Calculated properties

Calculations on Mn-site Mo (MoMn) in monoclinic MnAu7 (C2/m) (1 in 4) with r²SCAN yield a ΔE_sub of 2.2 eV.
With PBEsol, we obtain for O-site H (HO) (site 3 of 9) in triclinic Cu3Mo2O9 (P-1) (1 in 18) (remark: doubtful: the cells may be in different spin or electronic states, so their differences needn't come from the stated change) a ΔE_sub of 2.8 eV.